Task: estimate the r2SCAN result for YSi2 (space group C2/m).
Answer: average distance from the Si site to its first coordination shell 2.346 Å

Task: estimate the PBEsol result for Si4S7O (space group P1) (lattice fixed to that of Ge4S7O) (remark: doubtful: the result may have an error that comes from the set-up or the analysis).
Answer: average distance from the Si site to its first coordination shell 2.049 Å